1. Hf₀.₂₅Zr₀.₇₅O₂ in the tetragonal P42/nmc structure with Sc replacing 12.5% of the cations, charge-balanced by vacancies on 3.12% of the O sites, stress-free, one quasi-random Zr21Hf7Sc4O62 cell: r²SCAN+rVV10 Q_Bader(Sc), mean 2.13 e, Q_Bader(Zr), mean 2.70 e, Q_Bader(Hf), mean 2.73 e, Q_Bader(O), mean -1.36 e